Simulation summary

When the etch step (*Ge)2(*GeH)Ge(OH) + H2O(g) + H2O(g) → (*Ge)(*GeH)Ge(OH)2 + *GeH + H2O(g) (H2O breaking the Ge-Ge back bond, with a second H2O as the proton's relay) on Ge(100)-(2×1), with one H on each dimer atom (1.28 nm² cell) is calculated with HSE06-D3(BJ)//r²SCAN+rVV10 with a ωB97M-V cluster correction (remark: r2SCAN+rVV10 missed its lab check on barriers), the E_act (adsorbed reactants → TS) is 2.20 eV, the transition state energy E_TS referenced to the free reactants is 1.27 eV and the E(TS) − E(adsorbed products) is 1.27 eV.
We ran transition-state theory on HSE06-D3(BJ)//r²SCAN+rVV10 on the reaction O-H* + SnMe4 → O-SnMe3* + CH4 (first ligand exchange) on α-cristobalite SiO2(101) with 4.9 single silanols per nm² (1.63 nm² cell) (remark: r2SCAN+rVV10 missed its lab check on barriers) and found that its log10 k for the surface reaction of the adsorbed reactant (k in s⁻¹, 100 °C) is -3.5, its log10 k for the surface reaction of the adsorbed reactant (k in s⁻¹, 200 °C) is -0.3, its log10 k for the surface reaction of the adsorbed reactant (k in s⁻¹, 300 °C) is 1.8 and its log10 k for the surface reaction of the adsorbed reactant (k in s⁻¹, 400 °C) is 3.2.
When the reaction of the HF2⁻ anion with GeH2(SiH3)–SiH3 (model compound for SiGe) that cleaves the Ge–Si linkage in water (no extra explicit waters, [etchant] = 1 mol/L, alternative (non-lowest) associative route) is calculated with PBE0-D3(BJ)/SMD//B3LYP-D4 (remark: this method missed its lab check; with so few waters the barrier may be far off; ωB97M-V's barriers for Ge and SiGe are far above those from measured etch rates), the Gibbs energy of activation at 25 °C taken as the largest increase from the reactants or any preceding minimum is 146.0 kJ/mol.
We ran DFT (PBEsol) on the band of the Mo-Cl stretch of Cl bonded to Mo (mixed with the skeletal bend at Mo bonded to three Cl and two O; the higher in wavenumber of 2 such; 2 modes per cell) at the reacting site after the step O-MoCl4* + H2O → O-MoCl3(OH)* + HCl (earlier: MoCl5 binds at O-H and loses Cl as HCl) on hydroxylated α-Al2O3(0001) surface with 15.3 bridging OH groups per nm² (cell area 1.4 nm²) (remark: not checked against measurements; the product may have lower forms; less sure, as it couples to atoms that were held) and found that its out-of-plane IR intensity per cell is 11 km/mol.
We ran HSE06 on r²SCAN+rVV10 geometries on layered hexagonal Al0.67Sc0.33N co-doped with 2.08 cat% Ca and 2.08 cat% Si, held flat (0 GPa, Al30Sc16SiCaN48 quasirandom supercell, single configuration) (remark: not checked against measurements) and found that its ΔE vs. wurtzite (B4) is 81.9 meV per formula unit.
When the gas-phase dissociative ionization e⁻ + ZrCl(NMe2)2 → ZrCl(NMe2) + NMe2⁺ (rearranged) + 2 e⁻ is calculated with r²SCAN-D4//ωB97X-D3(BJ) (remark: not checked against measurements; a ground state's spin is unsure), the thermodynamic energy threshold E_thr at 0 K is 9.81 eV.
We ran DFT (PBEsol) on TiAl (P4/mmm) (L10 structure, in compression along [100], other stresses relaxed) and found that its compressive Cauchy stress at a compressive strain of 0.8% is 0.82 GPa, its compressive Cauchy stress at a compressive strain of 2% is 1.85 GPa, its compressive Cauchy stress at a compressive strain of 4% is 3.56 GPa, its compressive Cauchy stress at a compressive strain of 6% is 5.36 GPa, its compressive Cauchy stress at a compressive strain of 8% is 7.21 GPa and its compressive Cauchy stress at a compressive strain of 10% is 8.65 GPa.
When a complex of calcium substituting for hafnium and zirconium substituting for hafnium in monoclinic HfO2 (No. 14) (charge -1, spin 1/2, about C1 symmetry, nucleus: Hf with 7 O at 2.03 to 2.27 Å, 3.99 Å from the atom with the most spin) is calculated with PBEsol on HSE06 geometries (remark: this charge is never the stable one; the isotropic part lacks core polarization), the ¹⁷⁷Hf Fermi contact hyperfine interaction is 3.03 MHz and the axial part (A∥ − A_iso)/2 of the ¹⁷⁷Hf hyperfine tensor is 4.17 MHz.
When a complex of chlorine substituting for oxygen and nitrogen substituting for oxygen in monoclinic O2Zr (No. 14) (charge -1, spin 1/2, on the O site with 4 Zr at a mean 2.21 Å and the O site with 3 Zr at a mean 2.09 Å, about C1 symmetry, nucleus: N with 4 Zr at 2.13 to 2.24 Å, part of the defect, 4.81 Å from the atom with the most spin) is calculated with r²SCAN on HSE06 geometries, the ¹⁴N quadrupole coupling constant e²qQ/h is -0.77 MHz and the net spin within the atom's Voronoi cell is 0.000 electrons.
When a Ga atom (with a share of the trapped electrons; neighbours O at 1.93, 1.95 and 1.99 Å; nearest metal Zn at 2.51 Å; 1.77 Å from the defect) at an O vacancy with one H 3.9 Å away (charge -1; as H on metal; the missing O was bonded to 1 In, 2 Ga and 1 Zn; the metals nearest to the vacant site are Zn at 1.5 Å, Ga at 1.8 Å, Ga at 2.1 Å, Zn at 2.6 Å and In at 3.6 Å) in amorphous InGaZnO_x (In/Ga/Zn molar ratio 2/3/1) is calculated with LAK ΔSCF on r²SCAN geometries (remark: not checked against measurements; a learned potential made the glass; metals trap two of the electrons, and in HSE06 such forms are almost never as stable as charge +1; without the cell's charged background, about 0.2 eV higher per unit of positive charge), the E_B(Ga 2p) − ⟨E_B(Ga 2p, defect-free film)⟩ is -1.01 eV.
When the reaction Mo(PhEt)2* → Mo(cyclo[C(CHCH3)CHCHCHCHCH])(PhEt)* + H* on Mo(110) precovered with 9.1 CO per nm² (1.75 nm² cell, PhEt: ethylbenzene) is calculated with rev-vdW-DF2 (remark: this method missed its lab check on clean surfaces' barriers; any barrier to entering the layer is left out), the apparent activation barrier, referenced to the gas-phase reactant is -1.40 eV.
We ran PBEsol on r²SCAN geometries on dissolved Fe in Pd2Si (P-62m) (rich limits set by the pure elements or spontaneous vacancies, ignoring other compounds) (remark: not checked against measurements; this route is in doubt) and found that its activation energy for interstitial diffusion at equilibrium under Pd-rich conditions, referenced to the most stable site is 3.18 eV and its activation energy for interstitial diffusion at equilibrium under Si-rich conditions, referenced to the most stable site is 3.11 eV.
When ruthenium substituting for magnesium in Al2MgO4 spinel (No. 227) is calculated with DD-RSH-CAM, the free-to-bound emission linewidth at 300 K (hole capture in charge state 0) is 0.75 eV.
We ran DD-PBE0 on HSE06 geometries on a complex of magnesium substituting for hafnium and tungsten substituting for hafnium in ordered Hf0.5Zr0.5O2 (No. 7) (polar orthorhombic phase, Hf and Zr in alternate (001) planes, charge -2, spin 1, about C1 symmetry, nucleus: Zr with 7 O at 2.03 to 2.26 Å, 3.4 Å from the atom with the most spin) (remark: hardly checked against measurements for such a metal; the isotropic part lacks core polarization) and found that its ⁹¹Zr anisotropic hyperfine coupling constant b (A∥ = a + 2b) is 0.34 MHz.
We ran HSE06 hybrid DFT on an O vacancy with added H near the interface of monoclinic HfO2(001) on amorphous SiO2 (6.2 Å into the amorphous SiO2 from interface 1) (remark: one site in one model; the passivant doesn't stay bonded at the defect) and found that its total spin magnetic moment (q = +2) is 1 Bohr magnetons, its H–O bond length, the shortest bond of the H atom, in charge state +2 is 1.024 Å, its IAO charge of the H atom, charge state +2 is 0.32 e and its largest atomic Hirshfeld spin population, on Si, charge state +2 is 0.47 Bohr magnetons.
We ran harmonic transition-state theory on RPBE//rev-vdW-DF2 on the surface reaction cyclo[CH(SiCl3)CHCHCHCH]* → (Cp)* + SiCl3* on ZrSi2(021) (Si-terminated, lattice axes ordered c < a < b) and found that its log₁₀ of the forward rate constant k_f (s⁻¹) at 200 °C is -4.6, its log₁₀ of the forward rate constant k_f (s⁻¹) at 300 °C is -1.3, its log₁₀ of the forward rate constant k_f (s⁻¹) at 400 °C is 1.1, its log10 of the reverse reaction rate per site in s⁻¹ at unit coverages and 300 °C is -5.8 and its log10 of the fraction of gas-phase collisions with the surface that lead to reaction at 300 °C is -21.0.